Q: What does rVV10 give for SnPd5Se2 (I4/mmm)?
A: The bulk modulus is 60 GPa.

In experiments on Sn (β (body-centered tetragonal), I41/amd), the bulk modulus is 57 GPa.
Task: estimate the GFN1-xTB (tight binding) result for Sn (Cmcm).
Answer: bulk modulus 49 GPa

Task: estimate the PET-OMat-S (machine-learned potential) result for Y3PTe2 (P-3m1).
Answer: bulk modulus 64 GPa

Q: What does GGA-PBEsol give for Cu2BeCl4 (I-42m)?
A: The bulk modulus is 33 GPa.

Q: What does HSE give for Cu2Pd7 (P-31m)?
A: The bulk modulus is 165 GPa.

Task: estimate the PET-MAD-S 1.6 (machine-learned potential) result for ordered Cs0.5Rb0.5S (Imm2).
Answer: bulk modulus 15 GPa

Task: estimate the MACE-MPA-0 (machine-learned potential) result for Pt5NiAl9 (R3).
Answer: bulk modulus 158 GPa

Task: estimate the MACE-MPA-0 (machine-learned potential) result for SrCa3Zn (Cm).
Answer: bulk modulus 19 GPa

Q: What does SevenNet-l3i5 (machine-learned potential) give for LaFePtB2 (F222)?
A: The bulk modulus is 114 GPa.

Q: What does PET-OMat-S (machine-learned potential) give for Ru3WSiGe (I4/mmm)?
A: The bulk modulus is 252 GPa.

Q: What does SG4 give for Al2RhRu (P4/mmm)?
A: The bulk modulus is 217 GPa.

Q: What does r²SCAN give for Mg6Se2STe3 (P31m)?
A: The bulk modulus is 44 GPa.

Q: What does vdW-DF2 give for TiRu2Si (Fm-3m)?
A: The bulk modulus is 204 GPa.

Task: estimate the MACE-MPA-0 (machine-learned potential) result for Zn5SSe3Te (R3m).
Answer: bulk modulus 54 GPa

Task: estimate the PET-MAD-S 1.6 (machine-learned potential) result for MgTi2CuZn2CdSi2 (Amm2).
Answer: bulk modulus 103 GPa

Task: estimate the GGA-PBEsol result for ordered AgSn0.5Ge0.5SiP3 (P1).
Answer: bulk modulus 82 GPa